Q: What does rev-vdW-DF2 give for cyclo[C(CHC)CH(O)CHCHCHCH] adsorbed on Ru(10-11)?
A: The q_Bader(ads) is -1.43 e, the work function change upon adsorption at one adsorbate per 0.93 nm² is -0.97 eV and the highest harmonic wavenumber of the adsorbate is 3091 1/cm.

Q: What does rev-vdW-DF2 give for NHN adsorbed on Mo(111)?
A: The q_Bader(ads) is -1.41 e, the work function change upon adsorption at one adsorbate per 1.2 nm² is -0.24 eV and the highest harmonic wavenumber of the adsorbate is 3233 1/cm.

Q: What does r2SCAN+rVV10 give for SiCl₄ on the bare p(2×2)-reconstructed Si(100) surface with buckled dimers (molecular adsorbate, areal density 0.85 nm⁻²) (remark: at best metastable, as a reacted form is lower in r2SCAN+rVV10)?
A: The total Bader charge summed over the adsorbate atoms, net of nuclear charge is -0.03 e and the E_vac(after adsorption) − E_vac(before adsorption) is -0.26 eV.

Task: estimate the r2SCAN+rVV10 result for 1-methoxy-2-methyl-2-propanol adsorbed on α-cristobalite SiO2(101) with 4.9 single silanols per nm² (molecular adsorbate, areal density 0.61 nm⁻²).
Answer: total Bader charge summed over the adsorbate atoms, net of nuclear charge 0.05 e and E_vac(after adsorption) − E_vac(before adsorption) -0.49 eV

Task: estimate the r2SCAN+rVV10 result for SF₄ on O-precovered Ir(111) (quarter monolayer, fcc hollows, 2×2 periodicity) (molecular adsorbate, areal density 0.98 nm⁻²) (remark: at best metastable, as a reacted form is lower in r2SCAN+rVV10).
Answer: total Bader charge summed over the adsorbate atoms, net of nuclear charge -0.09 e and change in surface work function due to the adsorbate -0.05 eV

Q: What does r2SCAN+rVV10 give for SiH₃Cl on NH-terminated TiN(111), with 1 ML NH in the next-layer N sites (molecular adsorbate, areal density 1.08 nm⁻²) (remark: an idealized termination)?
A: The total Bader charge summed over the adsorbate atoms, net of nuclear charge is -0.01 e and the change in surface work function due to the adsorbate is 0.03 eV.

Task: estimate the rev-vdW-DF2 result for cyclo[CCH2CHCHCHCHCH2CH] adsorbed on Al-terminated θ-CuAl2(001).
Answer: q_Bader(ads) -2.01 e, work function change upon adsorption at one adsorbate per 1.46 nm² 0.08 eV and highest harmonic wavenumber of the adsorbate 3047 1/cm

Q: What does r2SCAN+rVV10 give for Cl₂-adsorbed hydroxylated α-Al₂O₃ (0001) surface, 15.3 bridging OH groups/nm² (molecular adsorbate, areal density 0.73 nm⁻²)?
A: The total Bader charge summed over the adsorbate atoms, net of nuclear charge is -0.17 e and the E_vac(after adsorption) − E_vac(before adsorption) is 0.67 eV.

Task: estimate the rev-vdW-DF2 result for H atom adsorbed on Rh(111) at a H precoverage of 12.7 nm⁻² (surface cell area 1.57 nm²).
Answer: q_Bader(ads) -0.14 e, ΔΦ (after minus before adsorption) -0.01 eV and highest harmonic wavenumber of the adsorbate 1151 1/cm

Task: estimate the rev-vdW-DF2 result for CH₃C(O)NC on Co(0001).
Answer: q_Bader(ads) -0.79 e, work function change upon adsorption at one adsorbate per 0.85 nm² -0.55 eV and highest harmonic wavenumber of the adsorbate 3070 1/cm

Task: estimate the rev-vdW-DF2 result for SiH2CH3 adsorbed on Si-terminated ZrSi2(021) (axes c < a < b).
Answer: q_Bader(ads) -0.08 e, work function change upon adsorption at one adsorbate per 0.92 nm² -0.53 eV and highest harmonic wavenumber of the adsorbate 3021 1/cm

Q: What does r2SCAN+rVV10 give for TaBr5 adsorbed on bare Cu(111) (coverage 1.14 per nm², intact)?
A: The total Bader charge summed over the adsorbate atoms, net of nuclear charge is -0.51 e and the change in surface work function due to the adsorbate is 0.25 eV.

Q: What does rev-vdW-DF2 give for CoCp(CO) adsorbed on Co/Si-terminated CoSi(100) (remark: some starts fell apart, so it may be short-lived)?
A: The q_Bader(ads) is -0.29 e, the work function change upon adsorption at one adsorbate per 1.17 nm² is -0.39 eV and the highest harmonic wavenumber of the adsorbate is 3155 1/cm.

Q: What does r2SCAN+rVV10 give for N₂ on clean NiAl(110) (molecular adsorbate, areal density 1.08 nm⁻²)?
A: The total Bader charge summed over the adsorbate atoms, net of nuclear charge is -0.22 e and the change in surface work function due to the adsorbate is -0.05 eV.

Task: estimate the r2SCAN+rVV10 result for AlCl₃/Ni(100), clean surface (molecular adsorbate, areal density 1.04 nm⁻²) (remark: at best metastable, as a reacted form is lower in r2SCAN+rVV10).
Answer: total Bader charge summed over the adsorbate atoms, net of nuclear charge 0.05 e, change in surface work function due to the adsorbate 0.31 eV and adsorbate spin magnetic moment from Hirshfeld partitioning (absolute value) 0.02 Bohr magnetons

Q: What does r2SCAN+rVV10 give for 1,3-dimethylimidazol-2-ylidene adsorbed on amorphous Si2N2O with 1.7 NH2, 3.4 OH and 3.4 NH per nm² (molecular adsorbate, areal density 0.85 nm⁻²) (remark: one small patch, and a learned potential made the glass; the surface is metastable, as it has a lower form)?
A: The total Bader charge summed over the adsorbate atoms, net of nuclear charge is 0.13 e and the E_vac(after adsorption) − E_vac(before adsorption) is -0.63 eV.

Task: estimate the r2SCAN+rVV10 result for benzotriazole adsorbed on amorphous HfO2 with 6.7 OH per nm² (molecular adsorbate, areal density 0.84 nm⁻²) (remark: one small patch, and a learned potential made the glass).
Answer: total Bader charge summed over the adsorbate atoms, net of nuclear charge 0.01 e and E_vac(after adsorption) − E_vac(before adsorption) -0.65 eV